Computed values

r2SCAN predicts that ordered Sr0.75Ca0.25Pd2 in R3m has a modulus of rigidity of 35.5 GPa, a modulus of elasticity in tension of 94.6 GPa, a transverse contraction ratio of 0.33, a crystallographic density Dx of 8.04 g/cm3, a K of 93.9 GPa and an A^U of 0.33. r2SCAN predicts that Sc4Pd2Ga5 in P2/m has an interband ε2 at 0.5 eV of 94, an interband ε2 at 0.75 eV of 56, an interband ε2 at 1 eV of 43, an interband ε2 at 1.25 eV of 32, an interband ε2 at 1.5 eV of 26 and an interband ε2 at 2 eV of 15.